First-principles data

Q: What does r2SCAN meta-GGA give for S at the Σ3 (111)[1-10] symmetric tilt grain boundary of bcc Mo (solute concentration at the boundary of 1 atom/0.69 nm²) (remark: not checked against measurements)?
A: The free surface segregation energy E_seg (bulk Mo substitutional reference, most stable site on either fracture surface, exothermic negative) is -4.32 eV.